First-principles data

WHCl6 (P-1) by r2SCAN+U+rVV10 => electrons per atom (filled shells, W 5d) 4.1, electrons per atom (filled shells, H 1s) 0.5, band centre from the valence band top (filled shells, H 1s) -6.69 eV, electrons per atom (filled shells, Cl 3p) 5.3, band centre from the valence band top (filled shells, Cl 3p) -2.69 eV
CaGeF6 (P312, no. 149) by r2SCAN => mean Bader basin volume (Ca) 12.1 Å³, mean Bader basin volume (Ge) 5.4 Å³, mean Bader basin volume (F) 15.0 Å³
BaMg2Sb2 (P-3m1) by r2SCAN+rVV10 => shear modulus 28.0 GPa, Young's modulus 68.4 GPa, Poisson ratio 0.22, density 4.44 g/cm³, hydrostatic bulk modulus 41.0 GPa, universal anisotropy index 0.34; vs measured: density = 4.47 g/cm³ (Al2CaSi2 type, X-ray density)
pyrochlore lutetium titanate (Fd-3m, no. 227) by r2SCAN => elastic constant (C11) 380 GPa, elastic constant (C12) 126 GPa, elastic constant (C44) 102 GPa
In2Ag2GeS6 (Cc, no. 9) by r2SCAN => hole mass (along b) 1.1 m_e, hole mass (at 6° from c) 1.3 m_e, hole mass (at 6° from the normal to the bc plane) 3.3 m_e
Zn4SrSi3 (P4/mmm, no. 123) by r2SCAN => elastic constant (C11) 118 GPa, elastic constant (C12) 50.9 GPa, elastic constant (C13) 55.2 GPa, elastic constant (C33) 126 GPa, elastic constant (C44) 57.7 GPa, elastic constant (C66) 35.7 GPa
LaY2Pd (Pnma) by r2SCAN => plasma frequency 1.47 eV, rms Fermi velocity 1.95 ×10⁵ m/s, resistivity times mean free path 48.2 ×10⁻¹⁶ Ω m², lowest plasma frequency 1.28 eV, highest plasma frequency 1.65 eV, resistivity times mean free path along best axis 39.5 ×10⁻¹⁶ Ω m²
Ge3TeSe2 (P21/m) by r2SCAN+rVV10 => gap slope with pressure -11.0 meV/GPa, calculated gap slope with log volume 0.29 eV, calculated least direct gap slope with log volume 1.65 eV, hydrostatic bulk modulus 26.6 GPa
Ga2Y4C (I4/mmm, no. 139) by r2SCAN => states at the Fermi level 0.082 per eV per atom
Bi3LaTe6 (P2_1/m, no. 11) by r2SCAN+rVV10 shifted to the HSE06 gap => refractive index at long wavelengths 3.95, electronic permittivity 15.6, refractive index at 589 nm 5.61, birefringence at long wavelengths 0.185, birefringence at 589 nm 0.560, onset of direct absorption at 1 per μm 1.32 eV
RhW3V4 (Pmmm, no. 47) by r2SCAN => absorption of a small sphere in water (400 to 700 nm) 11 μm²/μm³, absorption of a small sphere in water (700 to 1350 nm) 3.1 μm²/μm³
Ir2Y6Ge (Immm, no. 71) by r2SCAN => mean Bader charge (Y) 1.23 e, mean Bader charge (Ir) -2.58 e, mean Bader charge (Ge) -2.22 e
PdFeKO4 (P2/m, no. 10) by r2SCAN+U => energy of formation -1.32 eV/atom
Zn2RhLa (Pmmn, no. 59) by r2SCAN => mean Bader basin volume (La) 22.5 Å³, mean Bader basin volume (Rh) 22.7 Å³, mean Bader basin volume (Zn) 16.1 Å³
IrNi2Sr (R3m, no. 160) by r2SCAN => nearest neighbours (Ni–Ir) 2.41 Å, nearest neighbours (Ni–Ni) 2.42 Å, nearest neighbours (Sr–Ni) 2.82 Å
VB2O4 (C2/c, no. 15) by r2SCAN+U => mean Bader basin volume (V) 9.6 Å³, mean Bader basin volume (B) 1.2 Å³, mean Bader basin volume (O) 11.1 Å³